Computed values

With DFT-HSE06, we obtain for a near-interface Ga vacancy with added H in an amorphous SiO2/amorphous InGaZnO4 stack (2.6 Å into the amorphous InGaZnO4 from interface 1) (remark: one site in one model) a total spin magnetisation in charge state +3 of 1 Bohr magnetons, a H–O bond length, the shortest bond of the H atom, in charge state +3 of 0.973 Å, an intrinsic atomic orbital (IAO) partial charge of H in charge state +3 of 0.38 e and a largest atomic Hirshfeld spin population, on O, charge state +3 of 0.41 Bohr magnetons. With DFT-HSE06, we obtain for C_i near the SiO2/4H-SiC interface, polar (0001) and (000-1) faces (4.2 Å into the 4H-SiC from interface 1, the Si face, (0001), of 4H-SiC against SiO2, bonded to 1 C + 2 Si at charge +2, bonded to 1 C + 3 Si at charge -2) (remark: one site in one model) a total spin magnetisation in charge state +2 of 0.00 Bohr magnetons, a shortest interatomic distance from the C atom to a bonded neighbor, C, charge state +2 of 1.253 Å and an intrinsic atomic orbital (IAO) partial charge of C in charge state +2 of -0.26 e.